DFT results

DD-r2SCAN run on indium(III) phosphide, sodium atom occupying an indium lattice site (Na(In)), net spin 0 μB at charge 0 and 1 μB at charge -1 (remark: the spin is unsure; from an extrapolated curve; such values missed their lab check) finished: Franck–Condon energy EFC in final charge state 0, from the ground-state geometry of initial charge state -1 = 0.82 eV, Franck–Condon energy EFC in final charge state -1, from the ground-state geometry of initial charge state 0 = 1.84 eV
r²SCAN run on magnesia, germanium atom occupying a magnesium lattice site (Ge(Mg)), net spin 0 μB at charge +2 and 1 μB at charge +1 (remark: one charge is never the lowest (negative U); such values missed their lab check) finished: Franck–Condon energy EFC in final charge state +2, from the ground-state geometry of initial charge state +1 = 1.98 eV, SHR in charge state +2, from the geometry of charge state +1 = 26, effective phonon frequency ħΩ for charge state +2 in the +2/+1 configuration coordinate diagram = 74 meV, effective phonon frequency ħΩ for charge state +1 in the +2/+1 configuration coordinate diagram = 67 meV, emission FWHM at 0 K for hole capture in charge state +1 = 0.84 eV
HSE run on 4H-silicon carbide (P6₃mc, hexagonal), vacancy-carbon pair (V(Si)–C(Si)), on the hexagonal site of Si and the quasi-cubic site of Si, net spin 2 μB at charge 0 and 3 μB at charge -1, in a metastable form at charge 0 (remark: may be a broken-symmetry spin state; the spin is unsure; such values missed their lab check) finished: Franck–Condon energy EFC in final charge state 0, from the ground-state geometry of initial charge state -1 = 0.24 eV, SHR in charge state 0, from the geometry of charge state -1 = 3.5, effective phonon frequency ħΩ for charge state 0 in the 0/-1 configuration coordinate diagram = 55 meV, Franck–Condon energy EFC in final charge state -1, from the ground-state geometry of initial charge state 0 = 0.23 eV, SHR in charge state -1, from the geometry of charge state 0 = 3.4, effective phonon frequency ħΩ for charge state -1 in the 0/-1 configuration coordinate diagram = 54 meV
r²SCAN run on ordered Hf₀.₅Zr₀.₅O₂ (Pc, monoclinic), vacancy-magnesium pair (V(O)–Mg(Hf)), on the O site with 2 Hf + 1 Zr neighbours at a mean 2.11 Å, net spin 0 μB at charge +2 and 1 μB at charge +1 (remark: one charge is never the lowest (negative U); from an extrapolated curve; such values missed their lab check) finished: Franck–Condon energy EFC in final charge state +2, from the ground-state geometry of initial charge state +1 = 2.17 eV, Franck–Condon energy EFC in final charge state +1, from the ground-state geometry of initial charge state +2 = 4.05 eV
HISS run on alpha-aluminum oxide (R3̄c, rhombohedral), vacancy-lanthanum pair (V(O)–La(Al)), net spin 1 μB at charge -1 and 0 μB at charge -2 (remark: the spin is unsure; such values missed their lab check) finished: Franck–Condon energy EFC in final charge state -1, from the ground-state geometry of initial charge state -2 = 1.23 eV, SHR in charge state -1, from the geometry of charge state -2 = 21, effective phonon frequency ħΩ for charge state -1 in the -1/-2 configuration coordinate diagram = 49 meV, Franck–Condon energy EFC in final charge state -2, from the ground-state geometry of initial charge state -1 = 1.18 eV, SHR in charge state -2, from the geometry of charge state -1 = 21, effective phonon frequency ħΩ for charge state -2 in the -1/-2 configuration coordinate diagram = 46 meV
HISS run on diamond-cubic Ge (Fd-3m), Tc on Ge's site, net spin 1 μB at charge 0 and 0 μB at charge -1 (remark: such values missed their lab check) finished: Franck–Condon energy EFC in final charge state 0, from the ground-state geometry of initial charge state -1 = 0.06 eV, SHR in charge state 0, from the geometry of charge state -1 = 2.7, effective phonon frequency ħΩ for charge state 0 in the 0/-1 configuration coordinate diagram = 22 meV, Franck–Condon energy EFC in final charge state -1, from the ground-state geometry of initial charge state 0 = 0.06 eV, SHR in charge state -1, from the geometry of charge state 0 = 2.7, effective phonon frequency ħΩ for charge state -1 in the 0/-1 configuration coordinate diagram = 23 meV
DD-r2SCAN run on C (Fd-3m), interstitial C, net spin 1 μB at charge -1 and 0 μB at charge -2, in a metastable form at charge -1 (remark: such values missed their lab check) finished: Franck–Condon energy EFC in final charge state -1, from the ground-state geometry of initial charge state -2 = 0.08 eV, SHR in charge state -1, from the geometry of charge state -2 = 0.87, effective phonon frequency ħΩ for charge state -1 in the -1/-2 configuration coordinate diagram = 89 meV, Franck–Condon energy EFC in final charge state -2, from the ground-state geometry of initial charge state -1 = 0.08 eV, SHR in charge state -2, from the geometry of charge state -1 = 0.86, effective phonon frequency ħΩ for charge state -2 in the -1/-2 configuration coordinate diagram = 90 meV
r²SCAN run on rhombohedral LAO, nitrogen atom occupying an oxygen lattice site (N(O)), net spin 0 μB at charge +3 and 1 μB at charge +2, in a metastable form at charge +3 (remark: one charge is never the lowest (negative U); one charge would lose its carrier to a band; from an extrapolated curve; such values missed their lab check) finished: Franck–Condon energy EFC in final charge state +3, from the ground-state geometry of initial charge state +2 = 0.73 eV, Franck–Condon energy EFC in final charge state +2, from the ground-state geometry of initial charge state +3 = 4.80 eV
HISS run on cubic Y2O3 (Ia-3), Zn on Y's site, on the Y site with 6 O neighbours at a mean 2.28 Å, net spin 0 μB at charge -1 and 1 μB at charge -2 (remark: it has rearranged away from the named sites; one charge is never the lowest (negative U); such values missed their lab check) finished: Franck–Condon energy EFC in final charge state -1, from the ground-state geometry of initial charge state -2 = 1.84 eV
HSE run on hafnia (Pca2₁, orthorhombic), nitrogen atom occupying an oxygen lattice site (N(O)), on the O site with 3 Hf neighbours at a mean 2.10 Å, net spin 0 μB at charge +3 and 1 μB at charge +2 (remark: it has rearranged away from the named sites; a lower electronic state was found; such values missed their lab check) finished: Franck–Condon energy EFC in final charge state +3, from the ground-state geometry of initial charge state +2 = 2.33 eV, Franck–Condon energy EFC in final charge state +2, from the ground-state geometry of initial charge state +3 = 3.84 eV
HISS run on β-silicon nitride (P6₃/m, hexagonal), vacancy-hafnium pair (V(N)–Hf(Si)), on the N site with 3 Si neighbours at a mean 1.73 Å, net spin 1 μB at charge 0 and 0 μB at charge -1 (remark: such values missed their lab check) finished: Franck–Condon energy EFC in final charge state 0, from the ground-state geometry of initial charge state -1 = 0.81 eV, SHR in charge state 0, from the geometry of charge state -1 = 16, effective phonon frequency ħΩ for charge state 0 in the 0/-1 configuration coordinate diagram = 43 meV, Franck–Condon energy EFC in final charge state -1, from the ground-state geometry of initial charge state 0 = 0.83 eV, SHR in charge state -1, from the geometry of charge state 0 = 16, effective phonon frequency ħΩ for charge state -1 in the 0/-1 configuration coordinate diagram = 44 meV
DD-r2SCAN run on alpha-quartz silicon dioxide, zirconium-germanium pair (Zr(Si)–Ge(Si)), net spin 0 μB at charge 0 and 1 μB at charge -1 (remark: the same atoms are lower as another defect; the pair isn't bound at some charges; from an extrapolated curve; such values missed their lab check) finished: Franck–Condon energy EFC in final charge state -1, from the ground-state geometry of initial charge state 0 = 3.76 eV
HISS run on zinc-blende Si₀.₅Ge₀.₅, hydrogen-gallium pair (Hᵢ–Ga(Si)), an ordered alloy, net spin 1 μB at charge -1 and 0 μB at charge -2, in a metastable form at charge -1 (remark: one charge is never the lowest (negative U); the pair isn't bound at some charges; such values missed their lab check) finished: Franck–Condon energy EFC in final charge state -1, from the ground-state geometry of initial charge state -2 = 0.14 eV, SHR in charge state -1, from the geometry of charge state -2 = 9.2, effective phonon frequency ħΩ for charge state -1 in the -1/-2 configuration coordinate diagram = 15 meV, Franck–Condon energy EFC in final charge state -2, from the ground-state geometry of initial charge state -1 = 0.26 eV, SHR in charge state -2, from the geometry of charge state -1 = 12, effective phonon frequency ħΩ for charge state -2 in the -1/-2 configuration coordinate diagram = 23 meV
HISS run on ZrSiO4 (I41/amd), vacancy of O, net spin 0 μB at charge 0 and 1 μB at charge -1 (remark: such values missed their lab check) finished: Franck–Condon energy EFC in final charge state 0, from the ground-state geometry of initial charge state -1 = 0.91 eV, SHR in charge state 0, from the geometry of charge state -1 = 17, effective phonon frequency ħΩ for charge state 0 in the 0/-1 configuration coordinate diagram = 46 meV, Franck–Condon energy EFC in final charge state -1, from the ground-state geometry of initial charge state 0 = 0.89 eV, SHR in charge state -1, from the geometry of charge state 0 = 17, effective phonon frequency ħΩ for charge state -1 in the 0/-1 configuration coordinate diagram = 44 meV
DD-r2SCAN run on IGZO (P2/m, monoclinic), vacancy-zinc pair (V(Ga)–Zn(Ga)), with its cations ordered, net spin 2 μB at charge 0 and 1 μB at charge -1 (remark: such values missed their lab check) finished: Franck–Condon energy EFC in final charge state 0, from the ground-state geometry of initial charge state -1 = 1.54 eV, Franck–Condon energy EFC in final charge state -1, from the ground-state geometry of initial charge state 0 = 1.83 eV
HSE run on tetragonal STO, osmium atom occupying a titanium lattice site (Os(Ti)), net spin 2 μB at charge 0 and 1 μB at charge -1 (remark: depends on the cell's size; may include a distortion of the host itself; such values missed their lab check) finished: Franck–Condon energy EFC in final charge state 0, from the ground-state geometry of initial charge state -1 = 0.72 eV, SHR in charge state 0, from the geometry of charge state -1 = 14, effective phonon frequency ħΩ for charge state 0 in the 0/-1 configuration coordinate diagram = 40 meV, Franck–Condon energy EFC in final charge state -1, from the ground-state geometry of initial charge state 0 = 0.70 eV, SHR in charge state -1, from the geometry of charge state 0 = 13, effective phonon frequency ħΩ for charge state -1 in the 0/-1 configuration coordinate diagram = 41 meV
r²SCAN run on rutile stannic oxide, carbon atom occupying an oxygen lattice site (C(O)), net spin 1 μB at charge +5 and 0 μB at charge +4, in a metastable form at charge +5 (remark: it has rearranged away from the named sites; one charge is never the lowest (negative U); the same atoms are lower as another defect; an unsure charge correction; one charge would lose its carrier to a band; from an extrapolated curve; such values missed their lab check) finished: Franck–Condon energy EFC in final charge state +5, from the ground-state geometry of initial charge state +4 = 1.53 eV, SHR in charge state +5, from the geometry of charge state +4 = 58
r²SCAN run on gallium(III) arsenide, vacancy-zinc pair (V(As)–Zn(Ga)), net spin 1 μB at charge +1 and 0 μB at charge 0, in a metastable form at charge 0 (remark: one charge is never the lowest (negative U); one charge would lose its carrier to a band; such values missed their lab check) finished: Franck–Condon energy EFC in final charge state 0, from the ground-state geometry of initial charge state +1 = 0.67 eV
HISS run on silicon, carbon-tellurium pair (Cᵢ–Te(Si)), net spin 0 μB at charge +2 and 1 μB at charge +1 (remark: such values missed their lab check) finished: Franck–Condon energy EFC in final charge state +2, from the ground-state geometry of initial charge state +1 = 0.81 eV, SHR in charge state +2, from the geometry of charge state +1 = 25, effective phonon frequency ħΩ for charge state +2 in the +2/+1 configuration coordinate diagram = 32 meV, Franck–Condon energy EFC in final charge state +1, from the ground-state geometry of initial charge state +2 = 0.40 eV, SHR in charge state +1, from the geometry of charge state +2 = 13, effective phonon frequency ħΩ for charge state +1 in the +2/+1 configuration coordinate diagram = 31 meV
HISS run on wurtzite GaN (P63mc), F on N's site next to Mn on Ga's site, net spin 4 μB at charge 0 and 5 μB at charge -1 (remark: one charge is never the lowest (negative U); may be a broken-symmetry spin state; it has rearranged away from the named sites; such values missed their lab check) finished: Franck–Condon energy EFC in final charge state 0, from the ground-state geometry of initial charge state -1 = 1.47 eV, SHR in charge state 0, from the geometry of charge state -1 = 66, effective phonon frequency ħΩ for charge state 0 in the 0/-1 configuration coordinate diagram = 21 meV, Franck–Condon energy EFC in final charge state -1, from the ground-state geometry of initial charge state 0 = 1.06 eV, SHR in charge state -1, from the geometry of charge state 0 = 43, effective phonon frequency ħΩ for charge state -1 in the 0/-1 configuration coordinate diagram = 22 meV
HISS run on alpha-quartz germania (P3₁21, trigonal), hydrogen interstitial (Hᵢ), net spin 0 μB at charge +1 and 1 μB at charge 0 (remark: one charge is never the lowest (negative U); such values missed their lab check) finished: Franck–Condon energy EFC in final charge state +1, from the ground-state geometry of initial charge state 0 = 2.69 eV, SHR in charge state +1, from the geometry of charge state 0 = 100, effective phonon frequency ħΩ for charge state +1 in the +1/0 configuration coordinate diagram = 24 meV, effective phonon frequency ħΩ for charge state 0 in the +1/0 configuration coordinate diagram = 23 meV, emission FWHM at 0 K for hole capture in charge state 0 = 0.60 eV
DD-r2SCAN run on wurtzite AlN (P63mc), Se on N's site, net spin 0 μB at charge +1 and 1 μB at charge 0 (remark: such values missed their lab check) finished: Franck–Condon energy EFC in final charge state +1, from the ground-state geometry of initial charge state 0 = 1.46 eV, SHR in charge state +1, from the geometry of charge state 0 = 27, effective phonon frequency ħΩ for charge state +1 in the +1/0 configuration coordinate diagram = 50 meV, effective phonon frequency ħΩ for charge state 0 in the +1/0 configuration coordinate diagram = 53 meV, emission FWHM at 0 K for hole capture in charge state 0 = 0.69 eV
DD-r2SCAN run on wurtzite beryllia (P6₃mc, hexagonal), boron atom occupying a beryllium lattice site (B(Be)), net spin 0 μB at charge -1 and 1 μB at charge -2 (remark: it has rearranged away from the named sites; one charge is never the lowest (negative U); from an extrapolated curve; such values missed their lab check) finished: Franck–Condon energy EFC in final charge state -2, from the ground-state geometry of initial charge state -1 = 4.46 eV
HSE run on rutile titania (P4₂/mnm, tetragonal), palladium atom occupying a titanium lattice site (Pd(Ti)), net spin 1 μB at charge -1 and 2 μB at charge -2 (remark: a lower electronic state was found; depends on the cell's size; such values missed their lab check) finished: Franck–Condon energy EFC in final charge state -1, from the ground-state geometry of initial charge state -2 = 1.16 eV, SHR in charge state -1, from the geometry of charge state -2 = 25, effective phonon frequency ħΩ for charge state -1 in the -1/-2 configuration coordinate diagram = 41 meV, Franck–Condon energy EFC in final charge state -2, from the ground-state geometry of initial charge state -1 = 1.17 eV, SHR in charge state -2, from the geometry of charge state -1 = 26, effective phonon frequency ħΩ for charge state -2 in the -1/-2 configuration coordinate diagram = 39 meV
HISS run on beta-gallium(III) oxide (C2/m, monoclinic), cobalt atom occupying a gallium lattice site (Co(Ga)), on the Ga site with 6 O neighbours at a mean 2.00 Å, net spin 2 μB at charge 0 and 3 μB at charge -1, in a metastable form at charge 0 (remark: a lower electronic state was found; such values missed their lab check) finished: Franck–Condon energy EFC in final charge state 0, from the ground-state geometry of initial charge state -1 = 1.30 eV, SHR in charge state 0, from the geometry of charge state -1 = 24, effective phonon frequency ħΩ for charge state 0 in the 0/-1 configuration coordinate diagram = 50 meV, Franck–Condon energy EFC in final charge state -1, from the ground-state geometry of initial charge state 0 = 1.39 eV, SHR in charge state -1, from the geometry of charge state 0 = 28, effective phonon frequency ħΩ for charge state -1 in the 0/-1 configuration coordinate diagram = 45 meV
r²SCAN run on zinc(II) oxide, vacancy-magnesium pair (V(O)–Mg(Zn)), net spin 0 μB at charge +2 and 1 μB at charge +1 (remark: one charge is never the lowest (negative U); the pair isn't bound at some charges; from an extrapolated curve; such values missed their lab check) finished: Franck–Condon energy EFC in final charge state +1, from the ground-state geometry of initial charge state +2 = 0.75 eV, SHR in charge state +1, from the geometry of charge state +2 = 41
HISS run on m-zirconium dioxide, bismuth atom occupying a zirconium lattice site (Bi(Zr)), net spin 1 μB at charge 0 and 0 μB at charge -1 (remark: one charge is never the lowest (negative U); such values missed their lab check) finished: Franck–Condon energy EFC in final charge state 0, from the ground-state geometry of initial charge state -1 = 0.98 eV, SHR in charge state 0, from the geometry of charge state -1 = 16, effective phonon frequency ħΩ for charge state 0 in the 0/-1 configuration coordinate diagram = 55 meV, Franck–Condon energy EFC in final charge state -1, from the ground-state geometry of initial charge state 0 = 1.07 eV, SHR in charge state -1, from the geometry of charge state 0 = 18, effective phonon frequency ħΩ for charge state -1 in the 0/-1 configuration coordinate diagram = 55 meV
r²SCAN run on aluminum arsenide, cobalt atom occupying an aluminum lattice site (Co(Al)), net spin 2 μB at charge 0 and 3 μB at charge -1 (remark: from an extrapolated curve; such values missed their lab check) finished: Franck–Condon energy EFC in final charge state 0, from the ground-state geometry of initial charge state -1 = 0.08 eV, SHR in charge state 0, from the geometry of charge state -1 = 4.4
r²SCAN run on zinc-blende ZnS, titanium atom occupying a zinc lattice site (Ti(Zn)), net spin 1 μB at charge +1 and 2 μB at charge 0 (remark: such values missed their lab check) finished: Franck–Condon energy EFC in final charge state +1, from the ground-state geometry of initial charge state 0 = 0.33 eV, SHR in charge state +1, from the geometry of charge state 0 = 10, effective phonon frequency ħΩ for charge state +1 in the +1/0 configuration coordinate diagram = 29 meV, Franck–Condon energy EFC in final charge state 0, from the ground-state geometry of initial charge state +1 = 0.33 eV, SHR in charge state 0, from the geometry of charge state +1 = 10, effective phonon frequency ħΩ for charge state 0 in the +1/0 configuration coordinate diagram = 29 meV
HSE run on BN (F-43m), vanadium (V, which isn't a vacancy) on B's site, net spin 1 μB at charge +1 and 2 μB at charge 0 (remark: such values missed their lab check) finished: Franck–Condon energy EFC in final charge state +1, from the ground-state geometry of initial charge state 0 = 0.51 eV, SHR in charge state +1, from the geometry of charge state 0 = 4.3, effective phonon frequency ħΩ for charge state +1 in the +1/0 configuration coordinate diagram = 106 meV, Franck–Condon energy EFC in final charge state 0, from the ground-state geometry of initial charge state +1 = 0.54 eV, SHR in charge state 0, from the geometry of charge state +1 = 4.4, effective phonon frequency ħΩ for charge state 0 in the +1/0 configuration coordinate diagram = 110 meV